DFT results

Crystal; Symmetry; System; Method; ε_∞ used in AMSET
Cd2HgMgS4; I-42m, No. 121; -; perturbation theory (r2SCAN); 5.5
PbSn2GeTe4; Cm; temperature: 600, bands: hse06, carriers: electrons, doping: 19; perturbation theory (r2SCAN); 34.4
PbTl2S2; R-3m, No. 166; temperature: 900, bands: hse06, carriers: holes, doping: 19; perturbation theory (r2SCAN); 12.9
InSc3O6; R3, No. 146; temperature: 900, bands: hse06, carriers: electrons, doping: 19; perturbation theory (r2SCAN); 4.4
Sr3LuBi3; R3c; -; perturbation theory (r2SCAN); 12.7
InBiSi2Te6; R3, No. 146; temperature: 900, bands: hse06, carriers: electrons, doping: 19; perturbation theory (r2SCAN); 12.2
GaZnON; Pmc2_1, No. 26; -; perturbation theory (r2SCAN); 5.1
Sn2K4Sb2BrCl; R3m, No. 160; temperature: 600, bands: hse06, carriers: electrons, doping: 19; perturbation theory (r2SCAN); 6.7
AuZnAgSiTe4; I-4, No. 82; temperature: 300, bands: hse06, carriers: electrons, doping: 19; perturbation theory (r2SCAN); 11.1
CaTl2S2; R-3m, No. 166; temperature: 900, bands: hse06, carriers: holes, doping: 19; perturbation theory (r2SCAN); 6.7
WAg4O5; I-4, No. 82; temperature: 600, bands: hse06, carriers: holes, doping: 19; perturbation theory (r2SCAN+U); 5.4
SnHgSrBa; F-43m, No. 216; -; perturbation theory (r2SCAN); 41.6
Cu3TaPo4; Fmm2, No. 42; -; perturbation theory (r2SCAN); 11.1
Sn3LaNaTe5; R3m, No. 160; temperature: 600, bands: hse06, carriers: electrons, doping: 19; perturbation theory (r2SCAN); 15.4
BaPTe3; P2_1/c, No. 14; temperature: 900, bands: hse06, carriers: holes, doping: 19; perturbation theory (r2SCAN); 7.8
Mo2W4Hg3Se12; C2/m, No. 12; temperature: 600, bands: hse06, carriers: electrons, doping: 19; perturbation theory (r2SCAN); 13.7